{"formula": "Ti2CaPbO6", "sg": "P4/mmm", "xc": "GGA-PBE", "remark": "doubtful: it includes the strain energy of another functional's geometry", "formation energy per atom [eV/atom]": -2.65}
{"formula": "ordered Ge0.5Si2.5N4", "sg": "R-3m", "xc": "WC", "remark": "doubtful: it includes the strain energy of another functional's geometry", "formation energy per atom [eV/atom]": -0.93}
{"formula": "InB3N3P", "sg": "P3m1", "xc": "SevenNet-l3i5 (machine-learned potential)", "remark": "doubtful: it includes the strain energy of another functional's geometry", "formation energy per atom [eV/atom]": 0.40}
{"formula": "ordered PbTe0.5S0.5", "sg": "P4/mmm", "xc": "GGA-PBE", "formation energy per atom [eV/atom]": -0.21}
{"formula": "MnCoPtNi", "sg": "Pmmm", "xc": "GGA-PBEsol", "formation energy per atom [eV/atom]": -0.13}
{"formula": "AlB5N6", "sg": "R32", "xc": "DFT-LDA", "remark": "doubtful: it includes the strain energy of another functional's geometry", "formation energy per atom [eV/atom]": -1.36}
{"formula": "Ba2PbSnSe6", "sg": "P4/mmm", "xc": "RPBE", "remark": "doubtful: it includes the strain energy of another functional's geometry", "formation energy per atom [eV/atom]": -0.69}
{"formula": "SnSi2CGe2", "sg": "I-4m2", "xc": "GGA-PBEsol", "formation energy per atom [eV/atom]": 0.40}
{"formula": "ZrPdS4", "sg": "P2/m", "xc": "rVV10", "formation energy per atom [eV/atom]": -0.92}
{"formula": "Fe3IrPt3Ni", "sg": "P2/m", "xc": "DFT-LDA", "remark": "doubtful: it includes the strain energy of another functional's geometry", "formation energy per atom [eV/atom]": -0.05}
{"formula": "SnZnPAs", "sg": "I212121", "xc": "PBE+D3", "remark": "doubtful: it includes the strain energy of another functional's geometry", "formation energy per atom [eV/atom]": -0.22}
{"formula": "ordered Ba0.5Ca0.5HfO3", "sg": "I-42m", "xc": "r2SCAN meta-GGA", "formation energy per atom [eV/atom]": -3.70}